Calculated properties

Calculations on GeF<sub>3</sub>-NH<sub>2</sub> in water (starting structure, before any attack on the bond at the dash) with ωB97M-V/SMD//B3LYP-D4 yield a Ge-N WBO (bond to leaving group) of 0.96, an IAO-derived charge of the germanium center of 1.94 e, an IAO partial charge of the leaving nitrogen atom of -0.97 e, a highest occupied orbital eigenvalue ε<sub>H</sub> of -11.153 eV and a lowest unoccupied MO energy (orbital may be spatially diffuse) of 0.429 eV.

Calculations on the third transition state in the aqueous cleavage of the Ge-N bond of Ge(OH)3-NHGeH3 (a cluster model of germanium oxynitride) by H2O2 (keeping its O-O bond) (3 further explicit waters, etchant at 1 mol/L, associative path; at this point: Ge-O breaks) with ωB97M-V/SMD//B3LYP-D4 yield a Ge-N WBO (bond to leaving group) of 0.53, an IAO-derived charge of the germanium center of 1.67 e and an IAO partial charge of the leaving nitrogen atom of -0.84 e.